{"compound": "hexagonal ZnTi₄N₃", "space_group": "P6₃/mmc", "method": "r2SCAN meta-GGA", "density [g/cm³]": 5.53, "energy above competing phases [meV/atom]": 26, "cohesive energy [eV/atom]": 5.87, "states at Fermi level [per eV per atom]": 0.53}
{"compound": "Heusler ScNi₂In", "method": "r2SCAN meta-GGA", "density [g/cm³]": 7.65, "energy above competing phases [meV/atom]": 7, "cohesive energy [eV/atom]": 4.39, "states at Fermi level [per eV per atom]": 0.58}
{"compound": "monoclinic InGaTe₃", "space_group": "Cc", "method": "r2SCAN meta-GGA", "density [g/cm³]": 5.44, "energy above competing phases [meV/atom]": 3, "cohesive energy [eV/atom]": 2.84}
{"compound": "hexagonal Sc₅Ge₃", "space_group": "P6₃/mcm", "method": "r2SCAN meta-GGA", "density [g/cm³]": 4.57, "energy above competing phases [meV/atom]": -107, "cohesive energy [eV/atom]": 4.89, "states at Fermi level [per eV per atom]": 0.55}
{"compound": "KGdThTe6", "space_group": "Amm2", "method": "r2SCAN meta-GGA", "density [g/cm³]": 5.96, "energy above competing phases [meV/atom]": 26, "cohesive energy [eV/atom]": 3.94}
{"compound": "tetragonal ZrCuGe₂", "space_group": "P4/nmm", "method": "r2SCAN meta-GGA", "density [g/cm³]": 7.55, "energy above competing phases [meV/atom]": -15, "cohesive energy [eV/atom]": 4.84, "states at Fermi level [per eV per atom]": 0.40}
{"compound": "cubic Mg₃Al", "space_group": "Pm-3m", "method": "r2SCAN meta-GGA", "density [g/cm³]": 2.01, "energy above competing phases [meV/atom]": 24, "cohesive energy [eV/atom]": 2.17, "states at Fermi level [per eV per atom]": 0.37}
{"compound": "orthorhombic V₃Sn", "space_group": "Cmcm", "method": "r2SCAN meta-GGA", "density [g/cm³]": 7.20, "energy above competing phases [meV/atom]": 52, "cohesive energy [eV/atom]": 4.41, "states at Fermi level [per eV per atom]": 0.76}
{"compound": "chalcopyrite CuAlTe₂", "method": "r2SCAN meta-GGA", "density [g/cm³]": 5.24, "energy above competing phases [meV/atom]": -35, "cohesive energy [eV/atom]": 3.43, "observed": "density 5.5 g/cm³ (chalcopyrite)"}
{"compound": "rhombohedral Sc₆SeO₁₂", "space_group": "R-3", "method": "r2SCAN meta-GGA", "density [g/cm³]": 4.32, "energy above competing phases [meV/atom]": 2, "cohesive energy [eV/atom]": 6.40}